Computed values

| crystal | space group | system | functional | result |
|---|---|---|---|---|
| WGdO4Cl | C2/m | - | hybrid DFT (HSE06) | computed energy gap 4.58 eV |
| Cu2AgSbSe4 | I-42m | - | a learned potential, on slabs that it relaxed and DFT didn't | weighted surface energy ⟨γ⟩ from the Wulff construction (slabs optimised with an ML potential, not with DFT) 0.44 J m⁻²; fractional contribution of the dominant facet family to the Wulff surface area, using MLFF-relaxed rather than DFT-relaxed slabs 55 %; equilibrium morphology flatness from MLFF-optimised slabs without DFT re-optimisation 1.21; Wulff shape elongation (MLIP-relaxed slabs, no DFT relaxation) 1; Wulff shape sphericity (MLIP-relaxed slabs, no DFT relaxation) 0.93 |
| Mg3Sc9B12F2 | P31m | - | DFT (r2SCAN) | volume per atom 12.9 Å³/atom |
| LiCa3AlAs2S2 | P2/m | - | r²SCAN+rVV10 | density ρ 3.13 g/cm^3; decomposition energy (negative if stable) -18 meV atom⁻¹; cohesive energy Ec 4.38 eV atom⁻¹ |
| K10NaLa9H2O18 | C2/m | (021) surface | DFT (r2SCAN) | surface energy σ 0.55 J m⁻² |
| TaInMg2O6 | R3 | - | DFT-PBEsol | enthalpy of formation -2.56 eV atom⁻¹ |
| Nb2Mn2FeSi | Cmcm | - | DFT (r2SCAN) | shear modulus of elasticity 115 GPa; elastic modulus 281 GPa |
| WTc4CoIr2 | Amm2 | - | DFT (r2SCAN) | density ρ 15.13 g/cm^3; decomposition energy (negative if stable) 101 meV atom⁻¹; cohesive energy Ec 6.62 eV atom⁻¹; electronic DOS g(EF) 0.73 per eV per atom |